First-principles data

compound; space group; system; functional; remark; quadrupole coupling eQVzz/h of ²⁷Al [MHz]; net spin on the atom (in its Voronoi cell) [electrons]
α-Al₂O₃; R3̄c, rhombohedral; (Mg_Al–V_Al) defect complex, charge -1, spin 1/2, about C1 symmetry, nucleus: Al with 6 O at 1.76 to 2.08 Å, 1.92 Å from the atom with the most spin; r2SCAN on HSE06 geometries; the ground state is unsure; -4.15; -0.006
wurtzite AlN; P63mc; interstitial H next to interstitial N, charge +1, spin 1/2, about C1 symmetry, nucleus: Al with 4 N at 1.85 to 1.87 Å, 1.85 Å from the atom with the most spin; DD-PBE0 on HSE06 geometries; -; 7.10; -0.001